Computed values

## ScAl2B6 (P6/mmm)
optB86b-vdW results
electronic density of states near the Fermi level (within about 0.2 eV): 0.182 states/eV per atom

## NbPt4 (I4/m)
DFT-PBEsol results
remark: without LO-TO splitting
highest-frequency Γ mode without LO–TO splitting: 180 cm⁻¹

## FrPtF6 (R-3m)
HSE03 results
remark: doubtful: the cell isn't fully relaxed
min. optical phonon freq. at Γ (imag. as negative): -366.6 cm⁻¹

## ordered Mg0.4Cd0.6Se (Cm)
DFT-PBEsol results
remark: doubtful
static εr: 9.3